First-principles data

Task: estimate the HSE06 on r2SCAN geometries result for an O atom (bonded to 2 In and 1 Ga; 3.95 Å from the defect) at interstitial H (charge -1; as a hydroxyl; nearest metals Ga at 2.4 Å, In at 2.5 Å, In at 2.7 Å, In at 2.9 Å and In at 3.0 Å) in amorphous In-Ga mixed oxide with a molar In-to-Ga ratio of 2:1 (remark: such values missed their lab check; a learned potential made the glass; the structure isn't a minimum in HSE06; it may ionize in a larger cell; metals trap two of the electrons, and in HSE06 such forms are almost never as stable as charge +1).
Answer: quadrupole coupling C_Q of ¹⁷O 5.38 MHz

Task: estimate the RPBE//r2SCAN+rVV10 result for the etch step *Ru + *F → RuF(g) (the Ru is an adatom, and takes F from the terrace) on Ru(10-10) with 1.1 F per nm² on its terrace (0.92 nm² cell) (remark: not checked against measurements; its electronic state is in doubt; r2SCAN+rVV10's magnetism here may be an artefact).
Answer: reaction energy (to the adsorbed products, before desorption) 0.16 eV and reaction energy (to the adsorbed product in its lowest form found) -0.49 eV

Q: What does r2SCAN-D4//ωB97X-D3(BJ) give for the product complex of the gas-phase protolysis Ta((CH3)3CN)(N(CH3)2)3 + N2H4 → Ta((CH3)3CN)(N(CH3)2)2(NH2NH) + HN(CH3)2 (calculated as a singlet) (remark: not checked against measurements)?
A: The enthalpy at 298 K relative to the separated reactants is -69.3 kJ/mol.

Q: What does rev-vdW-DF2//r2SCAN+rVV10 give for the reaction O-H* + GeMe4 → O-GeMe3* + CH4 (first ligand exchange) on α-Al₂O₃(0001) hydroxylated to 15.3 bridging OH/nm² (1.37 nm² supercell) (remark: not checked against measurements)?
A: The adsorption energy before reaction (negative if bound) is -0.40 eV, the reaction energy (from the separated reactants to the separated products) is 0.69 eV, the reaction energy (from the separated reactants to the separated products, at the best site found) is -0.62 eV, the reaction energy (from the separated reactants to the adsorbed products, before desorption) is 0.48 eV and the desorption energy of the gaseous product is 0.20 eV.

Q: What does DFT-PBEsol give for the band of the N-H stretch of NH bonded to three Hf (one mode per cell) at the reacting site after the step N-H* + HfCl4 → N-HfCl3* + HCl on aminated monoclinic HfO₂(001) bearing 3.8 μ-NH₂ and 3.8 μ-OH per nm² (cell area 1.1 nm²) (remark: not checked against measurements; the product may have lower forms)?
A: The infrared intensity (per cell, field normal to the surface) is 0.1 km/mol.

Q: What does PBEsol on r2SCAN geometries give for Ru_i in amorphous Ge₂As₃Se₅ (q = +4 e, Fermi level in mid-gap, arithmetic mean over the global-minimum sites of the cells) (remark: not checked against measurements; a learned potential made the glass; charge or spin leaves the guest in some cells; the guest binds to a flaw of the glass in some cells)?
A: The solution energy (against bulk Ru) is 2.91 eV and the solution energy (against a free Ru atom) is -4.85 eV.

Q: What does r2SCAN on HSE06 geometries give for a sulfur substitutional on oxygen neighboring a tin substitutional on silicon (S_O–Sn_Si) in alpha-quartz SiO₂ (charge -1, spin 1/2, about C1 symmetry, nucleus: Sn with 3 O at 1.98 to 2.01 Å and 1 S at 2.49 Å, part of the defect and with the most spin)?
A: The net spin on the atom (in its Voronoi cell) is 0.393 electrons.

Task: estimate the r2SCAN+rVV10 result for the reaction H2(g) + Cl* → H* + HCl(g) (exchange with a surface group; the two bonds swap partners) at a surface Si atom on otherwise H-terminated 3C-SiC(001)-(2×1) surface (neighbouring Si capped by H, 1.52 nm² simulation cell).
Answer: length of the new H-Si bond in the product 1.49 Å

Task: estimate the DD-PBE0 on HSE06 geometries result for a titanium substitutional on zirconium neighboring an yttrium substitutional on zirconium (Ti_Zr–Y_Zr) in monoclinic ZrO₂ in P2₁/c (charge 0, spin 1/2, about C1 symmetry, nucleus: Ti with 6 O at 1.85 to 2.14 Å, part of the defect, 2.85 Å from the atom with the most spin) (remark: not checked against measurements; a lower, rearranged state exists).
Answer: quadrupole coupling eQVzz/h of ⁴⁷Ti -14.0 MHz

Q: What does DFT-r2SCAN give for substitutional Fe on the Ga site at the Ga core of a Lomer dislocation in GaAs in F4̄3m (Burgers vector 1/2⟨110⟩, line along ⟨110⟩, glide plane (001), core structure: 5/7 ring, one defect per 16.0 Å of line) (remark: the crystal between the cell's cores is strongly sheared)?
A: The distance from Fe to its nearest atom (in the bulk, charge -1) is 2.42 Å, the Löwdin charge of Fe (in the bulk, charge -1) is 0.96 e and the Hirshfeld moment of Fe (in the bulk, charge -1) is 3.33 μB.

Task: estimate the one-shot HSE06 on r2SCAN+rVV10 orbitals and geometries result for an unsupported (100) nanosheet of 8 cation layers taken from cubic rock-salt GaN (Fm-3m) (2×2 slab, coverage of 2 HF per 36 Å² on each face) (remark: not checked against measurements; the film left that phase as it relaxed, and what it became depends on the search; sensitive to the arrangement of H; the k-mesh can miss a band edge).
Answer: ionisation energy (mean of both faces) 8.00 eV, electron affinity (mean of both faces) 5.38 eV and computed band gap (counting any surface states) 2.62 eV

Q: What does DFT-r2SCAN give for cation-codoped polar orthorhombic HfO₂ containing Ba (6.25% of cation sites) and W (6.25% of cation sites) (σ = 0, single SQS configuration, Hf₂₈Ba₂W₂O₆₄)?
A: The mean static permittivity (at fixed strain) is 28.1, the static permittivity along the long axis a (at fixed strain) is 22.2, the static permittivity along b (at fixed strain) is 31.9 and the static permittivity along the polar axis c (at fixed strain) is 30.3.

Q: What does BEEF-vdW on rescaled rev-vdW-DF2 geometries give for Ta substituted for a single top-layer atom at the (0001) face of ferromagnetic Co (remark: the same calculation in rev-vdW-DF2 missed its lab check on pure metals)?
A: The substitution energy (Ta taken from solid Ta, Co returned to ferromagnetic solid Co) is 0.25 eV and the segregation energy (from the like site 4.0 Å deep, negative if this site is favored) is 0.10 eV.

Task: estimate the DFT-r2SCAN result for a Ga atom (bonded to 4 O; 2.58 Å from the defect) at an O vacancy (charge 0; the missing O was bonded to 3 Ga; nearest metals Ga at 1.2 Å, Ga at 1.7 Å, Ga at 2.6 Å, Ga at 3.1 Å and Ga at 3.1 Å) in amorphous Ga-Zn oxide (Ga:Zn = 5:1) (remark: not checked against measurements; a learned potential made the glass; includes a lasting rearrangement of the glass; with the core hole its sign may differ).
Answer: initial-state Ga 1s binding-energy shift (relative to its element's mean in the defect-free film) -0.07 eV and initial-state Ga 1s binding-energy shift (relative to the same atom without the defect) -0.21 eV

Task: estimate the HSE06 on r2SCAN geometries result for an O atom (bonded to 3 Ga; 2.86 Å from the defect) at interstitial H (charge +1; as a hydroxyl; nearest metals Ga at 2.5 Å, Ga at 2.5 Å, In at 2.8 Å, In at 2.8 Å and Ga at 3.2 Å) in InGaZnO₄ (amorphous) (remark: such values missed their lab check; a learned potential made the glass; includes a lasting rearrangement of the glass).
Answer: quadrupole coupling C_Q of ¹⁷O 5.23 MHz

Task: estimate the DFT-PBEsol result for a single Ni atom adsorbed at an A-type, square-microfaceted step of Pt(111).
Answer: energy at the step's foot relative to the terrace -0.962 eV